Calculated properties

Q: What does r2SCAN+D4 give for V₂O₅ (I4/m)?
A: The theoretical density is 2.59 g/cm³ and the E_compound − E_competing phases is 53 meV atom⁻¹.
Experiment gives V2O5 (Pmmn) a density of 3370 kg/m³, or 3.37 g/cm³ (298 K).

Q: What does DFT (r2SCAN) give for ZnTi₂Sb₃ (C2/m)?
A: The theoretical density is 6.69 g/cm³, the E_compound − E_competing phases is 29 meV atom⁻¹, the cohesive energy per atom is 3.46 eV atom⁻¹ and the density of states at the Fermi level is 0.52 per eV per atom.

Q: What does hybrid DFT (HSE06) give for FrSbS₃ (P2₁)?
A: The calculated direct band gap is 2.79 eV and the calculated SOC-corrected band gap is 2.60 eV.

Q: What does r2SCAN0 give for Mg₁₁GdSi₁₂O₃₆ (Pmm2)?
A: The theoretical density is 4.51 g/cm³ and the E_compound − E_competing phases is 310 meV atom⁻¹.

Q: What does r2SCAN+rVV10 give for AlSbO₄ (Pna2₁) (gap: G0W0, wavelength: 589, thickness: 500)?
A: The calculated Kane energy parameter of the lowest vertical band-to-band transition is 1.15 eV.

Q: What does r2SCAN+U give for CrFe₃Li₄O₈ (Pmma)?
A: The bulk modulus B0 is 139 GPa.

Q: What does HSE06 with spin-orbit coupling give for Hf₂CsP₃ (P3̄m1)?
A: The HSE06 band gap reduction due to spin-orbit coupling is 0.00 eV.

Q: What does r2SCANh give for Be₁₂Zn₄PoSe₁₅ (R3m) (treated as non-magnetic)?
A: The calculated energy band gap is 3.16 eV.

Q: What does rev-vdW-DF2 give for AlSbTe₃ (P3̄m1)?
A: The calculated direct band gap is 0.23 eV.

Q: What does DFT (r2SCAN) give for cubic perovskite BaLiF₃?
A: The formation enthalpy is -3.80 eV atom⁻¹.

Task: estimate the r2SCAN+rVV10 result for SnNaN (P6₃mc).
Answer: theoretical density 4.95 g/cm³ and cohesive energy per atom 3.34 eV atom⁻¹

Task: estimate the DFT (r2SCAN) result for Ba4Ir3O10 (Cmce).
Answer: theoretical density 8.41 g/cm³, E_compound − E_competing phases -7 meV atom⁻¹, cohesive energy per atom 5.38 eV atom⁻¹ and density of states at the Fermi level 0.07 per eV per atom

Q: What does HSE06+D3 give for SnICl (Pnma)?
A: The formation enthalpy is -0.86 eV atom⁻¹.

Q: What does hybrid DFT (HSE06) give for chalcopyrite CuBSe₂?
A: The calculated direct band gap is 2.38 eV, the theoretical density is 5.68 g/cm³ and the E_compound − E_competing phases is -8 meV atom⁻¹.

Task: estimate the DFT (r2SCAN) result for a (111)-oriented surface of Zn₂Ir₄NiMg (Pmm2).
Answer: specific surface energy 1.89 J/m2

Task: estimate the the study of adsorption in HSE06 (starting from r2SCAN+rVV10's structures) result for a (011̄8)-oriented surface of HfCa₃P₂Se₂ (R3̄m) (slab: large).
Answer: adsorption energy E_ads of CO calculated with the HSE06 hybrid functional -0.68 eV

Q: What does DFT (r2SCAN) give for Y₃LaN₄ (Pmn2₁)?
A: The G is 36 GPa and the modulus of elasticity is 98 GPa.

Q: What does r2SCAN+rVV10 give for In₃KAs₂Se₂ (I4̄m2)?
A: The theoretical density is 4.96 g/cm³, the E_compound − E_competing phases is 33 meV atom⁻¹ and the cohesive energy per atom is 3.25 eV atom⁻¹.

Q: What does DFT (r2SCAN) give for ThTa26C27 (Fm-3m)?
A: The net magnetic moment μ is 0.00 μB per atom.

Task: estimate the DFT (r2SCAN) result for Y2ScTiGe2 (Pccm).
Answer: average volume per atom 22.2 Å³ per atom

Task: estimate the hybrid DFT (HSE06) result for As₄O₆ (P6₃/mmc).
Answer: calculated energy band gap 5.13 eV
Measurements on As4O6 (phase not stated) find a band gap of 4.0 eV.

Q: What does DFT (r2SCAN) give for a (001)-oriented surface of tetragonal WBaO₄?
A: The VBM depth below vacuum is 7.20 eV.

Task: estimate the DFT (r2SCAN) result for a (031)-oriented surface of CuGe₁₂Si₁₆P₃ (P1) (remark: may be polar).
Answer: specific surface energy 1.21 J/m2

Task: estimate the DFT (r2SCAN) result for Pd2PtAl6 (I4/mcm).
Answer: G 26 GPa and modulus of elasticity 73 GPa